PBE run on WS2, sheet (remark: without LO-TO splitting) finished: ω_max(Γ) = 424 1/cm
rev-vdW-DF2 run on 1T-TiSe2, (0001) biaxial strain, ε = +0.8% (remark: without LO-TO splitting) finished: ω_max(Γ) = 293 1/cm
r2SCAN run on NaHF2 [No. 166] (remark: without LO-TO splitting) finished: ω_max(Γ) = 1444 1/cm [lab value: highest zone-centre phonon = 1500 cm⁻¹ (A2u, HF2 asymmetric stretch, broad band, vibrational and neutron spectroscopy)]
PET-MAD-S 1.6 (machine-learned potential) run on InGa2AsSb2 [No. 119] (remark: without LO-TO splitting) finished: ω_max(Γ) = 237 1/cm